Compound; Space group; Case; Method; Energy relative to the C2 order with 67% unlike pairs [meV/atom]
monoclinic SnGe2O6; C2; ordering with P1 symmetry, 33% of pairs unlike; r²SCAN; 8.816